Cu4MgNb2Te8 in C222, temperature: 600, bands: hse06, carriers: holes, doping: 19 / strained cells' levels (r²SCAN, without spin-orbit coupling) / holes' deformation potential: 0.9 eV
ScGaAl2 in P4/mmm, spin-orbit: if heavy / r²SCAN / resistivity at 300 K of a square wire 8 nm wide in r2SCAN, with any correction for spin-orbit coupling: 24.7 μΩ cm
GdBiCr2O6 in Pmn21 / r²SCAN (remark: the magnetic order is undecided) / magnetic moment: 0.00 μB/atom
Hf4Al3SiC7 in P3m1 / r²SCAN / density: 8.53 g/cm³ / energy above competing phases: 41 meV/atom / cohesive energy: 6.95 eV/atom / states at Fermi level: 0.06 per eV per atom
CsCuAl2Te4 in Ama2 / r²SCAN+rVV10 / bulk modulus: 20 GPa
Zn5SeS4 in I-4m2 / r²SCAN / lattice thermal conductivity along a at 300 K by the Boltzmann equation in r2SCAN: 19.69 W/(m K) / lattice thermal conductivity along b at 300 K by the Boltzmann equation in r2SCAN: 19.69 W/(m K) / lattice thermal conductivity along c at 300 K by the Boltzmann equation in r2SCAN: 14.83 W/(m K) / free path beyond which half of the heat is carried at 300 K by the Boltzmann equation in r2SCAN: 240.1 nm / mean lattice thermal conductivity with one isotope of each element at 300 K by the Boltzmann equation in r2SCAN: 18.98 W/(m K) / share of the heat-carrying phonons' scattering that is by four-phonon collisions at 300 K by the Boltzmann equation in r2SCAN: 14.9 %
(100)-oriented CaY7Bi2Se6 surface in Fm-3m / r²SCAN+rVV10 / surface energy: 0.61 J/m2
(310)-oriented Zr3Ag surface in Pm-3m / r²SCAN+rVV10 / surface energy: 1.95 J/m2